Calculated properties

crystal & space group & case & method & remark & result \\
\hline
Si dangling bond with two Ge back bonds and one O back bond near the interface between a HfO₂/SiO₂ stack and Si₀.₇₅Ge₀.₂₅(001) strained to the Si lattice constant & - & 0.4-Å depth in Si₀.₇₅Ge₀.₂₅ relative to interface 4, where the lower (001) face of Si₀.₇₅Ge₀.₂₅ meets SiO₂ & HSE06 & one site in one model; this method missed its lab check & A_iso(29Si) of the atom with the highest spin population, q = 0 -480.3 MHz \\
adsorbed C atom on the Ir(111) surface & - & carbon in the energetically favored site, area density 1.7 nm⁻² & rev-vdW-DF2 & this method missed its lab check on pure metals & reaction energy ΔE for CH₄(g) + * → C* + 2 H₂(g) (negative if exothermic) 1.47 eV \\
an isolated pair of neutral Ga and Ta atoms & - & lowest electronic state found & scalar-relativistic r²SCAN & - & ε_HOMO(R = 0.8 Å) -4.25 eV; ε_HOMO(R = 0.9 Å) -4.52 eV; ε_HOMO(R = 1 Å) -4.50 eV; ε_HOMO(R = 1.1 Å) -4.47 eV; ε_HOMO(R = 1.2 Å) -4.05 eV; ε_HOMO(R = 1.3 Å) -4.60 eV \\
two-dimensional GeS monolayer with the SnS-type lattice & - & ε_xx = ε_yy = -1%, geometry optimized from a polar structure & r2SCAN & not checked against measurements & armchair lattice parameter a_ac 4.643 angstrom; unit-cell length along the zig-zag direction 3.500 angstrom; separation of the two outermost atomic planes 2.61 angstrom; off-center displacement of the metal ions along the armchair axis 0.710 angstrom; 2D in-plane polarisation 564 pC/m; effective charge per metal atom averaged over the polar displacement 4.0 e \\
amorphous InGaZnO4 (cooled at 3 K/ps) & - & Ga atom (bonded to 4 O at 1.79 to 1.89 Å), defect-free, quenched sample 4 & r²SCAN with semicore states & such values missed their lab check; a learned potential made the glass & C_Q(⁷¹Ga) -16.2 MHz \\
hcp elemental ruthenium & P6₃/mmc & diffusion of Ru-site Co via Ru vacancies, path: the lowest for long-range travel & r2SCAN & - & activation barrier for hopping 2.01 eV \\
TaSi2 & P6222 & dissolved Pt, rich limits set by the pure elements or spontaneous vacancies, ignoring other compounds & PBEsol on r²SCAN geometries & not checked against measurements & equilibrium interstitial diffusion activation energy Q in the Ta-rich limit, measured from its lowest-energy site 4.75 eV; equilibrium interstitial diffusion activation energy Q in the Si-rich limit, measured from its lowest-energy site 4.39 eV \\
the aqueous cleavage of the Si-Si bond of Si(OH)-Si under the dimer of a nine-atom cage cut from Si(100) and capped with H (a cluster model of silicon) by HF2⁻ & - & 3 further explicit waters, etchant at 1 mol/L, associative path & r²SCAN-D4/SMD//B3LYP-D4 & this method missed its lab check & ΔG‡ at 25 °C (maximum rise in G from the reactants or any prior minimum) 56.8 kJ mol⁻¹; lg(k/s⁻¹) per bond from Eyring theory at 25 °C and c(etchant) = 1 mol/L 2.8 \\
clean 2×1-reconstructed Si(001) surface & - & band of the symmetric Ge-H stretch of GeH2 bonded to Ge (one mode per cell) at the reacting site after the step Ge2H6(g) → Ge2H5* + H* (at neighbouring atoms of two dimers in one row (bare Si and bare Si)), cell covering 2.4 square nanometres & r²SCAN+rVV10 & the product may have lower forms & bond length averaged over the stretching bonds 1.526 angstrom; longitudinal Cartesian force constant between the bonded atoms 16.4 eV/Å² \\
gas-phase negative ion formation via e⁻ + SbH₂(SiH₃) → SbH(SiH₃) + H⁻ & - & - & ωB97M-V//ωB97X-D3(BJ) & not checked against measurements & E_th (thermochemical, 0 K) 1.99 eV \\
unsupported (110) nanosheet comprising 2 cationic layers of t-HfO₂ (P42/nmc) & - & Miller indices based on a 3.6 × 3.6 × 5.2 Å unit cell, in-plane lattice constants relaxed with symmetry imposed, areas taken before relaxation, unpassivated & one-shot HSE06 on r²SCAN+rVV10 orbitals and geometries & not checked against measurements; the film left that phase as it relaxed, and what it became depends on the search & surface excess energy per unit area relative to the parent crystal, averaged over both sides 2.367 J m⁻²; energy difference E − E_m (m: bulk monoclinic P21/c phase) 2076.3 meV per cation \\
3C-carborundum & F-43m & Zn-for-Si substitution, neutral defect with 2 unpaired electrons & r²SCAN + T-matrix and Boltzmann transport & this method missed its lab check; leaves out scattering by the defect's spin or reorientation; may not be converged in the phonon mesh; rough, as its spin state depends on the k-points & κ_lat(300 K) at a defect concentration of 1×10¹⁷ cm⁻³ 500 W/m·K; lattice component of the thermal conductivity at 300 K with 1 × 10¹⁸ defects per cm³ 471 W/m·K; κ_L at 300 K with 1 × 10¹⁹ defects/cm³ 365 W/m·K; lattice thermal conductivity (LTC) with 1 × 10^20 defects/cm^3 at T = 300 K 194 W/m·K \\
AlPt & P2₁3 & free-standing (111) slab, 0.84 nm thick,, 12-atomic-layer slab, asymmetrically terminated, top ending in Pt and truncated 0.87 Å above the next Al layer, 300 K, J ∥ [1-21] & RPBE on rescaled r²SCAN geometries & not checked against measurements & ballistic conductance per unit width G/W 3.33 G₀/nm; Sharvin conductance per unit area 0.301 ×10¹⁵ S/m²; ballistic conductance per area normalized to the bulk value 1.30; bulk-normalized conductivity (CRTA, same τ as bulk) 0.729 \\
gaseous HfH3 & - & name: hafnium trihydride & ωB97X-D3(BJ) & - & Hf–H distance (center to ligand) 1.874 angstrom; H-Hf-H bond angle 119 degrees \\
wurtzite ZnO & P63mc & interstitial O, charge +1, spin 1/2, about C1 symmetry, nucleus: O with 4 Zn at 1.93 to 1.98 Å, 2.86 Å from the atom with the most spin & PBEsol on HSE06 geometries & - & isotropic ¹⁷O hyperfine constant A_iso -5.28 MHz; A_dip(¹⁷O) (A∥ = A_iso + 2A_dip) -5.07 MHz; ¹⁷O C_Q -0.82 MHz; Voronoi spin population of the atom 0.030 electrons \\
unsupported (100) nanosheet of 4 cation layers taken from cubic rock-salt GaN (Fm-3m) & - & bare surfaces & r²SCAN+rVV10 & not checked against measurements & longitudinal surface stress along the 2.98 Å edge of the surface cell (negative if compressive) 4.28 N/m; surface stress perpendicular to the 2.98 Å cell edge (tensile positive) 4.27 N/m; magnitude of the surface shear stress along the 2.98 Å cell edge 0.00 N/m \\